Computed values

With PBE, we obtain for ordered In$_{1.5}$Ga$_{0.5}$O$_{3}$ (#146) an alloy formation enthalpy from the R-3c parent compounds Ga$_{2}$O$_{3}$ and In$_{2}$O$_{3}$ of 19.65 meV/atom.